Compound  Space group  System  measured  Functional  Remark  ΔHf [eV per atom]
Sc2C  P-3m1  -  -  MS2  doubtful: it includes the strain energy of another functional's geometry  -0.49
HfIr  P4/mmm  -  HfIr (phase not stated): formation enthalpy -196.1 kJ/mol (crystal structure not reported)  RPA@r2SCAN  -  -0.91
AgNiIn2  P-6m2  -  -  DFT (PBEsol)  -  0.05
Cd4SeTe3  P3m1  -  -  DFT (PBEsol)  -  -0.41
RhCo4  C2/m  -  -  r2SCAN meta-GGA  doubtful: it includes the strain energy of another functional's geometry  0.02
PtAuNiGa  P4/nmm  (1+1) SL  -  r2SCAN meta-GGA  doubtful: it includes the strain energy of another functional's geometry  -0.25
Mo2FeCoIr4  Pmmm  (2+2) SL  -  DFT (PBEsol)  -  -0.20
Ni3Sn  P6_3/mmc  -  formation enthalpy -24.6 kcal/mol (MgCd3 type, 298 K)  SCAN  doubtful: it includes the strain energy of another functional's geometry  -0.13
NiAs-type AlP  -  -  AlP (zincblende, F-43m): formation enthalpy -164.4 kJ/mol (298.15 K)  DFT (PBEsol)  -  -0.41
Ti6AlSn  P-6m2  (1+1) SL  -  SevenNet-0 (machine-learned potential)  -  -0.34
Ba4Pt2CuAu  R3m  (1+1) SL  -  SCAN+rVV10  doubtful: it includes the strain energy of another functional's geometry  -0.60
Ag2BiSb  Pma2  2 + 2 superlattice  -  DFT (PBEsol)  -  0.06
MnCo2  Fd-3m  -  -  DFT (PBEsol)  -  0.15
RuSiTe4  P2_1/c  (1+1) SL  -  BEEF-vdW  -  0.01
ZrPt2Ga  P6_3/mmc  -  -  DFT (PBEsol)  -  -1.02
Au2Zn3Cu3  Pmmn  (2+2) SL  -  r2SCAN meta-GGA  -  -0.12
ScBi  P6_3/mmc  -  -  HSE06 hybrid DFT  doubtful: it includes the strain energy of another functional's geometry  -0.87
Pd2NiPtSi2  P2_1/m  (4+4) SL  -  DFT (PBEsol)  -  -0.70
NiAs-type AlAs  -  -  AlAs (zincblende, F-43m): formation enthalpy -116.3 kJ/mol (300 K)  PET-MAD-S 1.6 (machine-learned potential)  -  -0.29
Ti2Zn3Rh3  R-3m  (2+2) SL  -  DFT (PBEsol)  -  -0.48
BiSeCl  P6_3mc  -  -  PET-OMat-S+D3(BJ) (machine-learned potential)  -  -0.79
MoWB4  R-3m  2 + 2 superlattice  -  r2SCAN meta-GGA  -  -0.39
MoPd3  I4/mmm  -  -  PET-OMat-S (machine-learned potential)  -  -0.06
HfTiPd2Ni2Al2  P-4m2  (1+1) SL  -  r2SCAN meta-GGA  -  -0.70
PtIn2  Fm-3m  -  -  RPA@r2SCAN  -  -0.54
RhAl4  I4/m  -  -  DFT (PBEsol)  -  -0.41
LaYIr2As2  Pmm2  2 + 2 superlattice  -  MS0  -  -1.02
La2CoNiCu2Si4  P21/m  2 + 2 superlattice  -  DFT (PBEsol)  -  -0.71
B19 TiAu  -  -  -  HSE06 hybrid DFT  doubtful  -0.46
ordered PbSe0.5S0.5  R-3m  (1+1) SL  -  RPA@r2SCAN  -  -0.67
KAuAl2O4  P-6m2  1 + 1 superlattice  -  MACE-MPA-0 (machine-learned potential)  -  -2.09
CaNiPdGeSi  Pma2  (2+2) SL  -  DFT (PBEsol)  -  -0.70